At the DFT (r2SCAN) level, the tetragonal MgLa₄Cu (101) surface [P4/mmm, No. 123] (10.6 Å thick film) shows a surface energy of 0.8 J/m2.
According to DFT-PBEsol, the (111) surface of L12 PuPd3 [Pm-3m] (9.3 Å film) has a surface energy of 1.6 J/m2.